At the ωB97M-V without VV10//ωB97X-D3(BJ) level, gaseous GeH(NH2) (name: amidohydridogermanium) shows a dipole moment of 1.29 D.

According to ωB97M-V without VV10//ωB97X-D3(BJ), gaseous Ru(CO)3(PH3) (name: tricarbonyl(phosphine)ruthenium) has a dipole moment of 3.86 D.

At the ωB97M-V without VV10//ωB97X-D3(BJ) level, gaseous Sb2 (name: diantimony) shows a dipole moment of 0.00 D.

According to PBE0-D3(BJ), gaseous [TiF4]2 has a dipole moment of 0.01 D, a HOMO energy of -12.46 eV, a theoretical HOMO-LUMO gap of 8.76 eV, a zero-point energy of 53.8 kJ/mol, a standard entropy at 298 K of 467 J/(mol K) and a harmonic wavenumber of the strongest infrared band of 822 cm-1.

At the PBE0-D3(BJ) level, gaseous ReI5 shows a dipole moment of 0.01 D, a HOMO energy of -7.02 eV, a theoretical HOMO-LUMO gap of 2.49 eV, a zero-point energy of 8.6 kJ/mol, a standard entropy at 298 K of 483 J/(mol K) and a harmonic wavenumber of the strongest infrared band of 191 cm-1.

At the ωB97X-D3(BJ) level, gaseous RuH(acac)2(NH2)(CO) (acac: acetylacetonate) (remark: a species has a lower, rearranged form) shows a dipole moment of 0.77 D.

At the PBE0-D3(BJ) level, gaseous Cr(CO)5(PF3) shows a dipole moment of 0.09 D, a HOMO energy of -7.51 eV, a theoretical HOMO-LUMO gap of 6.03 eV, a zero-point energy of 143.2 kJ/mol, a standard entropy at 298 K of 540 J/(mol K) and a harmonic wavenumber of the strongest infrared band of 2096 cm-1.

According to PBE0-D3(BJ), gaseous CoH(CO)4 has a dipole moment of 0.28 D, a HOMO energy of -7.67 eV, a theoretical HOMO-LUMO gap of 6.71 eV, a zero-point energy of 109.7 kJ/mol, a standard entropy at 298 K of 398 J/(mol K) and a harmonic wavenumber of the strongest infrared band of 2136 cm-1.

According to scalar-relativistic r2SCAN, an isolated pair of neutral Ne and Mg atoms (lowest electronic state found, positive if the Mg end is positive) has a dipole moment (0.8 Å apart) of -0.04 D, a dipole moment (0.9 Å apart) of -2.17 D, a dipole moment (1 Å apart) of -2.57 D, a dipole moment (1.1 Å apart) of -2.76 D, a dipole moment (1.2 Å apart) of -2.88 D and a dipole moment (1.3 Å apart) of -2.95 D.

At the PBE0-D3(BJ) level, gaseous ReO3H shows a dipole moment of 1.54 D, a HOMO energy of -10.14 eV, a theoretical HOMO-LUMO gap of 6.73 eV, a zero-point energy of 45.8 kJ/mol, a standard entropy at 298 K of 293 J/(mol K) and a harmonic wavenumber of the strongest infrared band of 1035 cm-1.

At the ωB97X-D3(BJ) level, gaseous Ti(SiHCl2)F3 shows a dipole moment of 0.98 D.

At the ωB97X-D3(BJ) level, gaseous W(SiH3)(OH)Cl4 (remark: a species has a lower, rearranged form) shows a dipole moment of 0.58 D.